## YSc3 [P-6m2]
r²SCAN results
ε_2 at 3 eV excluding the intraband (Drude) term: 9.3
ε_2 at 5 eV excluding the intraband (Drude) term: 3.1

## cubic lanthanum dihydride
r²SCAN results
ε_2 at 0.5 eV excluding the intraband (Drude) term: 0.00
ε_2 at 0.75 eV excluding the intraband (Drude) term: 0.00
ε_2 at 1 eV excluding the intraband (Drude) term: 0.00
ε_2 at 1.25 eV excluding the intraband (Drude) term: 0.00
ε_2 at 1.5 eV excluding the intraband (Drude) term: 0.23
ε_2 at 2 eV excluding the intraband (Drude) term: 11

## Zr3C [R-3m]
r²SCAN results
ε_2 at 3 eV excluding the intraband (Drude) term: 15
ε_2 at 5 eV excluding the intraband (Drude) term: 9.5

## Zr2Nb2Pd [I4/mmm]
r²SCAN results
ε_2 at 0.5 eV excluding the intraband (Drude) term: 107
ε_2 at 0.75 eV excluding the intraband (Drude) term: 57
ε_2 at 1 eV excluding the intraband (Drude) term: 52
ε_2 at 1.25 eV excluding the intraband (Drude) term: 36
ε_2 at 1.5 eV excluding the intraband (Drude) term: 31
ε_2 at 2 eV excluding the intraband (Drude) term: 26

## Y2Bi2O [C2/m]
r²SCAN+rVV10 results
ε_2 at 3 eV excluding the intraband (Drude) term: 13
ε_2 at 5 eV excluding the intraband (Drude) term: 8.2

## La4AgGa2 [R-3m]
r²SCAN results
ε_2 at 0.5 eV excluding the intraband (Drude) term: 54
ε_2 at 0.75 eV excluding the intraband (Drude) term: 36
ε_2 at 1 eV excluding the intraband (Drude) term: 36
ε_2 at 1.25 eV excluding the intraband (Drude) term: 34
ε_2 at 1.5 eV excluding the intraband (Drude) term: 24
ε_2 at 2 eV excluding the intraband (Drude) term: 18

## ZrCo2Ni4 [I4/mmm]
r²SCAN results
ε_2 at 0.5 eV excluding the intraband (Drude) term: 104
ε_2 at 0.75 eV excluding the intraband (Drude) term: 78
ε_2 at 1 eV excluding the intraband (Drude) term: 56
ε_2 at 1.25 eV excluding the intraband (Drude) term: 45
ε_2 at 1.5 eV excluding the intraband (Drude) term: 34
ε_2 at 2 eV excluding the intraband (Drude) term: 27

## HfPd2Cu [Pmmn]
r²SCAN results
ε_2 at 0.5 eV excluding the intraband (Drude) term: 27
ε_2 at 0.75 eV excluding the intraband (Drude) term: 25
ε_2 at 1 eV excluding the intraband (Drude) term: 21
ε_2 at 1.25 eV excluding the intraband (Drude) term: 16
ε_2 at 1.5 eV excluding the intraband (Drude) term: 15
ε_2 at 2 eV excluding the intraband (Drude) term: 17

## Y2Rh4Ga3 [Cmce]
r²SCAN results
ε_2 at 0.5 eV excluding the intraband (Drude) term: 70
ε_2 at 0.75 eV excluding the intraband (Drude) term: 54
ε_2 at 1 eV excluding the intraband (Drude) term: 40
ε_2 at 1.25 eV excluding the intraband (Drude) term: 31
ε_2 at 1.5 eV excluding the intraband (Drude) term: 30
ε_2 at 2 eV excluding the intraband (Drude) term: 23

## La3Rh7Pt2 [R-3m]
r²SCAN results
ε_2 at 3 eV excluding the intraband (Drude) term: 18
ε_2 at 5 eV excluding the intraband (Drude) term: 8.7

## CaIrIn4 [Cmcm]
r²SCAN results
ε_2 at 0.5 eV excluding the intraband (Drude) term: 98
ε_2 at 0.75 eV excluding the intraband (Drude) term: 56
ε_2 at 1 eV excluding the intraband (Drude) term: 37
ε_2 at 1.25 eV excluding the intraband (Drude) term: 28
ε_2 at 1.5 eV excluding the intraband (Drude) term: 24
ε_2 at 2 eV excluding the intraband (Drude) term: 19

## Y4BiAsTe2 [P2/m]
r²SCAN+rVV10 results
ε_2 at 0.5 eV excluding the intraband (Drude) term: 11
ε_2 at 0.75 eV excluding the intraband (Drude) term: 6.3
ε_2 at 1 eV excluding the intraband (Drude) term: 7.1
ε_2 at 1.25 eV excluding the intraband (Drude) term: 4.3
ε_2 at 1.5 eV excluding the intraband (Drude) term: 3.4
ε_2 at 2 eV excluding the intraband (Drude) term: 4.9